Calculated properties

When VBPO in P4/nmm, No. 129 is calculated with PBEsol, the magnetic moment is 0.6 μB per atom. When TaMn2Ga in P4/mmm (+1.2% biaxial strain in the (001) plane) is calculated with r2SCAN (remark: doubtful: it relaxed to a cell whose proportions differ from the given one's by over 8%), the magnetic moment is 1.0 μB per atom. When Fe3Ir2Pt4Ni3 in P2/m, No. 10 (on the lattice of Fe3Co2Pt4Ni3) is calculated with PBEsol, the magnetic moment is 1.1 μB per atom. When Ba2MnP2O8 in C2/m, No. 12 (+1.6% biaxial strain in the (001) plane, other dimensions held) is calculated with HISS, the magnetic moment is 0.4 μB per atom. We ran r2SCAN on BaSmGe2 in Cmcm, No. 63 and found that its magnetic moment is 1.5 μB per atom. When Ca3CrN3 in Cmcm is calculated with PBEsol, the magnetic moment is 0.1 μB per atom. When EuSrTi2O6 in I-42m, No. 121 (+0.75% biaxial strain in the (001) plane) is calculated with PBEsol, the magnetic moment is 0.7 μB per atom. When CaCe2O4 in Fd-3m, No. 227 is calculated with HSE06, the magnetic moment is 0.3 μB per atom. We ran optB86b-vdW+U on Mn2GeCl6 in C2/m (spins 90° spiral) and found that its magnetic moment is 0.0 μB per atom. We ran LDA on Sc3CoZn2 in P4/mmm, No. 123 and found that its magnetic moment is 0.0 μB per atom. When Zn3PrBi2 in P-3m1, No. 164 (+1.2% biaxial strain in the (0001) plane) is calculated with PBEsol, the magnetic moment is 0.4 μB per atom. We ran PBEsol on Nb4W2CoAl in R-3m, No. 166 and found that its magnetic moment is 0.2 μB per atom.